HSE06 (relaxed in HSE06) predicts that N on O's site in amorphous In-Ga-Zn oxide (In:Ga:Zn = 1:3:2) (remark: a learned potential made the glass; not checked against measurements, and a related check on crystals missed) has a standard deviation over sites of the effective correlation energy U of 0.66 eV.
HSE06 gives the O-site N dopant in amorphous InGaZnO (In/Ga/Zn = 2/3/1) (remark: a learned potential made the glass; not checked against measurements, and a related check on crystals missed; a single hole may be bound too weakly) a standard deviation over sites of the effective correlation energy U of 0.62 eV.
HSE06 (relaxed in HSE06) gives interstitial O in amorphous In-Ga oxide (In:Ga = 3:1) (remark: a learned potential made the glass; not checked against measurements, and a related check on crystals missed) a standard deviation over sites of the effective correlation energy U of 0.33 eV.
HSE06 (relaxed in HSE06) predicts that N on O's site in amorphous In-Ga oxide (In:Ga = 1:2) (remark: a learned potential made the glass; not checked against measurements, and a related check on crystals missed) has a standard deviation over sites of the effective correlation energy U of 0.99 eV.
HSE06 (relaxed in HSE06) predicts that the O-site N dopant in amorphous InGaZnO (In/Ga/Zn = 5/1/3) (remark: a learned potential made the glass; not checked against measurements, and a related check on crystals missed) has a standard deviation over sites of the effective correlation energy U of 0.64 eV.
r2SCAN gives N on O's site in amorphous In-Ga-Zn oxide (In:Ga:Zn = 3:1:2) (remark: a learned potential made the glass; not checked against measurements, and a related check on crystals missed; a single hole may be bound too weakly) a standard deviation over sites of the effective correlation energy U of 0.75 eV.
DD-PBE0 predicts that one N atom replacing one O atom in a-InGaZnO$_{4}$ at a reduced density of 5.24 g/cm³ (remark: a learned potential made the glass; not checked against measurements, and a related check on crystals missed; a single hole may be bound too weakly) has a standard deviation over sites of the effective correlation energy U of 0.60 eV.
DD-PBE0 predicts that nitrogen substituting for oxygen in amorphous indium zinc oxide with In:Zn = 1:2 (remark: a learned potential made the glass; not checked against measurements, and a related check on crystals missed; a single hole may be bound too weakly) has a standard deviation over sites of the effective correlation energy U of 0.55 eV.
r2SCAN gives N on O's site in amorphous In-Ga-Zn oxide (In:Ga:Zn = 2:1:1) (remark: a learned potential made the glass; not checked against measurements, and a related check on crystals missed; a single hole may be bound too weakly) a standard deviation over sites of the effective correlation energy U of 0.52 eV.
DD-PBE0 gives the nitrogen-on-oxygen substitutional defect in In$_{2}$O$_{3}$ (amorphous) (remark: a learned potential made the glass; not checked against measurements, and a related check on crystals missed; a single hole may be bound too weakly) a standard deviation over sites of the effective correlation energy U of 0.68 eV.
DD-PBE0 gives nitrogen substituting for oxygen in amorphous indium zinc oxide with In:Zn = 1:1 (remark: a learned potential made the glass; not checked against measurements, and a related check on crystals missed; a single hole may be bound too weakly) a standard deviation over sites of the effective correlation energy U of 0.53 eV.
HSE06 (relaxed in HSE06) predicts that O interstitial in amorphous In-Ga-Zn-O (In:Ga:Zn = 2:1:2) (remark: a learned potential made the glass; not checked against measurements, and a related check on crystals missed) has a standard deviation over sites of the effective correlation energy U of 0.26 eV.